With HSE06@PBE, we obtain for a (110) film of InP (about 13 Å thick, with Sb for the outermost P) a CBM depth below vacuum of 3.69 eV.
Calculations on a sheet of BiSbSe2Te (C2/m) (2 layers) with PBE+D3(BJ) yield a CBM depth below vacuum of 4.74 eV.
Calculations on the (11-20) surface of Al3InAsSb3 (R3m) (17.3 Å film) with r2SCAN yield a CBM depth below vacuum of 4.14 eV.
Calculations on Cl at the O position (site 3 of 3) in a sheet of SbAsO4 (substituted fraction x = 1/16) with r2SCAN (remark: doubtful) yield a CBM depth below vacuum of 4.65 eV.
Calculations on a neutral Se vacancy in a sheet of gallium selenide (GaSe) (36-atom host supercell) with r2SCAN yield a CBM depth below vacuum of 4.58 eV.
With HSE06, we obtain for a free-standing 2D crystal of monoclinic As2Se3 (C2/m) (2L) (remark: doubtful: the step to a band edge, which was taken from another method's bands, may not hold here) a CBM depth below vacuum of 4.27 eV.
Calculations on a (100)-oriented tetragonal Rb2SiBrI5 surface (I4mm) (3.9 Å slab) with r2SCAN yield a CBM depth below vacuum of 4.47 eV.
With rev-vdW-DF2, we obtain for a (11-20)-oriented trigonal PdTeSe surface (P3m1) (3.9 Å slab) a CBM depth below vacuum of 4.35 eV.
With PBE0@PBE, we obtain for a (110)-oriented tetragonal ordered In0.5Ga0.5N surface (I-42d) (5.1 Å slab) a CBM depth below vacuum of 4.27 eV.
Calculations on the (111) surface of CaF2 (Fm-3m) (9.2 Å film) with PBEsol yield a CBM depth below vacuum of 1.16 eV.
With LDA, we obtain for the (010) surface of SiGe (Pmm2) (13.9 Å film, hydrogen-capped) a CBM depth below vacuum of 3.39 eV.
With HSE06@PBE, we obtain for a (11-20)-oriented trigonal SnGe2SeTe2 surface (P3m1) (4.2 Å slab) a CBM depth below vacuum of 3.77 eV.